{"compound": "C5MoSi3Ti", "space_group": "P3m1", "method": "PET-OMat-S (machine-learned potential)", "min. optical phonon freq. at Γ (imag. as negative) [cm⁻¹]": 75.89}
{"compound": "1T-hafnium disulphide", "space_group": "P-3m1", "system": "sheared by +4.5% between the [1-100] and [11-20] axes", "method": "rVV10", "ΔE vs. the undeformed cell [meV atom⁻¹]": 8.060, "shear stress component [GPa]": 2.533}
{"compound": "CsH2I4K", "space_group": "I422", "system": "at a pressure of 2 GPa", "method": "DFT-r2SCAN", "remark": "without LO-TO splitting", "maximum zone-center phonon frequency (no LO-TO splitting) [cm⁻¹]": 849}
{"compound": "In4P2AsSb", "space_group": "P3m1", "system": "-1% biaxial strain in the (0001) plane", "method": "PET-OMAD-S (machine-learned potential)", "ΔE vs. the undeformed cell [meV atom⁻¹]": 1.821, "mean in-plane stress σ∥ (positive = tensile) [GPa]": -1.051}
{"compound": "magnesium selenide", "space_group": "P42/mnm", "system": "(100) in-plane biaxial strain of -0.8%", "method": "PBEsol+D4", "ΔE vs. the undeformed cell [meV atom⁻¹]": -0.264, "mean in-plane stress σ∥ (positive = tensile) [GPa]": 0.133}
{"compound": "Ga5InSe3Te3", "space_group": "Cm", "method": "rVV10", "electron effective mass m* [m0]": 0.11}
{"compound": "AuGaSe2", "space_group": "C2", "system": "cell parameters taken from AuInSe2", "method": "DFT-PBEsol", "nearest-neighbor distance averaged over all atoms [Å]": 2.480, "average distance from the Ga site to its 4 nearest neighbors [Å]": 2.539}
{"compound": "NbTaS3Se", "space_group": "P3m1", "method": "RPA@r²SCAN", "E_f [eV per atom]": -1.1}
{"compound": "Mg4Se3Te", "space_group": "Cm", "system": "+1% uniaxial strain parallel to [010]", "method": "DFT-PBEsol", "atomic volume [A^3/atom]": 28}
{"compound": "Al3Au2HfPtTi2", "space_group": "Amm2", "method": "TM", "atomic volume [A^3/atom]": 17}
{"compound": "C2NV3", "space_group": "Immm", "system": "under biaxial strain of +1.5% in the (001) plane, other dimensions fixed", "method": "MS-PBEl", "density of states within about 0.2 eV of the Fermi energy [states/eV per atom]": 0.634}
{"compound": "CdILiTe", "space_group": "R3m", "method": "DFT-PBEsol", "calculated minimum direct energy gap [eV]": 1.382}